Calculated properties

reaction NH* → H* + N* on Mo/Si-terminated tetragonal MoSi2(110) by rev-vdW-DF2 (remark: this method missed its lab check) => activation barrier relative to the adsorbed reactant 1.36 eV
bare Pt(111) surface, one impact of a neutral 6.8 eV Xe atom, 30° off-normal incidence, aimed along a line 0.68 Å from one top-layer Pt atom and 1.95 Å from another, substrate temperature 0 K, at the instant of maximum force on the projectile by r²SCAN (remark: not checked against measurements; one trajectory, not a mean) => E_pot relative to the resting slab plus the isolated projectile 4.12 eV
amorphous indium gallium zinc oxide with an atomic ratio of In:Ga:Zn = 2:2:1, O atom (bonded to 1 In, 1 Ga and 1 Zn at 1.82 to 2.13 Å), defect-free quenched configuration #1 by r²SCAN (remark: such values missed their lab check; a learned potential made the glass) => ¹⁷O QCC (C_Q) 5.08 MHz, η_Q 0.43
amorphous indium gallium zinc oxide with an atomic ratio of In:Ga:Zn = 1:3:6, Ga atom (neighbours O at 1.82, 1.84 and 1.86 Å; H at 1.67 Å; nearest metal Zn at 2.96 Å; 1.67 Å from the defect) at an O vacancy holding one H (charge -1; as H on metal; the missing O was bonded to 1 In, 1 Ga and 2 Zn; nearest metals Ga at 1.9 Å, Zn at 2.0 Å, Zn at 2.3 Å, In at 2.9 Å and Zn at 3.5 Å) by r²SCAN (remark: such values missed their lab check; a learned potential made the glass; it may ionize in a larger cell; metals trap two of the electrons, and in HSE06 such forms are almost never as stable as charge +1) => NQCC C_Q for Ga-71 23.7 MHz, η_Q 0.11
aqueous-phase Si–O bond scission by HF in the Si model cluster Si(SiH3)3-OH, 3 additional explicit H₂O, etchant at 1 mol L⁻¹, associative reaction path by r2SCAN-D4/SMD//B3LYP-D4 (remark: this method missed its lab check) => Gibbs energy change ΔG for forming the prereaction complex from the separated reactants at 25 °C 15.7 kJ/mol, Gibbs activation energy ΔG‡ of TS1 measured from the separate reactants (2 H transfers with formation of the Si-F bond, 25 °C) 62.2 kJ/mol, G(adduct intermediate) − G(separated reactants) at 25 °C 60.9 kJ/mol, G_rel of the product complex (25 °C, reference: infinitely separated reactants) 13.4 kJ/mol
gas-phase reaction Sc(Me-amd)Cp2 → ScCp2 + Me-amd, Me-amd: N,N'-dimethylacetamidinate by CCSD(T)//PBE0-D3(BJ) (remark: not checked against measurements; the program warned about an electronic state) => ΔH_298K of reaction 479.1 kJ/mol
Rh lattice-matched in-plane to an V(100) substrate, 3 monolayers by r2SCAN+rVV10 (remark: the slab's magnetism may be an artefact) => workfunction 4.43 eV, shortest distance between the first layer and substrate V atoms 2.50 Å, mean Bader charge per first-layer atom -0.77 e, magnitude of the Hirshfeld spin population N↑ − N↓ per atom in the top layer 1.52 Bohr magnetons, E_d − E_F of the surface layer -1.85 eV
bare Mo(110), reaction C6H6 → C6H5* + H* (by C-H scission), 1.12 nm² cell, gas at 10 Pa by transition-state theory on rev-vdW-DF2//r2SCAN+rVV10 (remark: this method missed its lab check on sticking probabilities; assumes that the H is carried off) => log10 of the net turnover frequency in s⁻¹ at 150 °C, neglecting competing reactions 4.3, log10 of the net turnover frequency in s⁻¹ at 250 °C, neglecting competing reactions 4.4, log10 of the net turnover frequency in s⁻¹ at 350 °C, neglecting competing reactions 4.4, log10 of the net turnover frequency in s⁻¹ at 450 °C, neglecting competing reactions 4.3